Simulation summary

[Boltzmann equation in r2SCAN+rVV10, with Hg's mass set to 112.4] Mg2HgCdSe4 (I-42m), temperature: 300, grain: 20, mass of: Hg, mass: 112.4: share of the lattice thermal conductivity that is tunnelling between modes at 300 K by the Boltzmann equation in r2SCAN, with one element's mass changed = 4.60 %, share of the heat-carrying phonons' scattering that is by four-phonon collisions at 300 K by the Boltzmann equation in r2SCAN, with one element's mass changed = 29.4 %, free path beyond which half of the heat is carried at 300 K by the Boltzmann equation in r2SCAN, with one element's mass changed = 24.9 nm, lattice thermal conductivity along a at 300 K by the Boltzmann equation in r2SCAN, with one element's mass changed = 2.82 W/(m K), lattice thermal conductivity along b at 300 K by the Boltzmann equation in r2SCAN, with one element's mass changed = 2.82 W/(m K), lattice thermal conductivity along c at 300 K by the Boltzmann equation in r2SCAN, with one element's mass changed = 1.88 W/(m K)
[Boltzmann equation in r2SCAN, with Si's mass set to 72.6] TiSi2O6 (C2/c), temperature: 300, mass of: Si, mass: 72.6: share of the lattice thermal conductivity that is tunnelling between modes at 300 K by the Boltzmann equation in r2SCAN, with one element's mass changed = 4.14 %, share of the heat-carrying phonons' scattering that is by four-phonon collisions at 300 K by the Boltzmann equation in r2SCAN, with one element's mass changed = 10.2 %, free path beyond which half of the heat is carried at 300 K by the Boltzmann equation in r2SCAN, with one element's mass changed = 40.7 nm, lattice thermal conductivity along a at 300 K by the Boltzmann equation in r2SCAN, with one element's mass changed = 8.36 W/(m K), lattice thermal conductivity along b at 300 K by the Boltzmann equation in r2SCAN, with one element's mass changed = 8.10 W/(m K), lattice thermal conductivity along c at 300 K by the Boltzmann equation in r2SCAN, with one element's mass changed = 13.45 W/(m K)
[Boltzmann equation in r2SCAN, with Sr's mass set to 24.3] SrTi(PO4)2 (C2/c), temperature: 300, grain: 20, mass of: Sr, mass: 24.3: share of the lattice thermal conductivity that is tunnelling between modes at 300 K by the Boltzmann equation in r2SCAN, with one element's mass changed = 14.59 %, share of the heat-carrying phonons' scattering that is by four-phonon collisions at 300 K by the Boltzmann equation in r2SCAN, with one element's mass changed = 11.3 %, free path beyond which half of the heat is carried at 300 K by the Boltzmann equation in r2SCAN, with one element's mass changed = 16.1 nm, lattice thermal conductivity along a at 300 K by the Boltzmann equation in r2SCAN, with one element's mass changed = 2.26 W/(m K), lattice thermal conductivity along b at 300 K by the Boltzmann equation in r2SCAN, with one element's mass changed = 5.00 W/(m K), lattice thermal conductivity along c at 300 K by the Boltzmann equation in r2SCAN, with one element's mass changed = 3.33 W/(m K)
[Boltzmann equation in r2SCAN, with Ag's mass set to 300] AgMg2InS4 (Pmn2_1), temperature: 300, mass of: Ag, mass: 300.0: share of the lattice thermal conductivity that is tunnelling between modes at 300 K by the Boltzmann equation in r2SCAN, with one element's mass changed = 6.29 %, share of the heat-carrying phonons' scattering that is by four-phonon collisions at 300 K by the Boltzmann equation in r2SCAN, with one element's mass changed = 22.3 %, free path beyond which half of the heat is carried at 300 K by the Boltzmann equation in r2SCAN, with one element's mass changed = 48.6 nm, lattice thermal conductivity along a at 300 K by the Boltzmann equation in r2SCAN, with one element's mass changed = 2.78 W/(m K), lattice thermal conductivity along b at 300 K by the Boltzmann equation in r2SCAN, with one element's mass changed = 1.68 W/(m K), lattice thermal conductivity along c at 300 K by the Boltzmann equation in r2SCAN, with one element's mass changed = 2.03 W/(m K)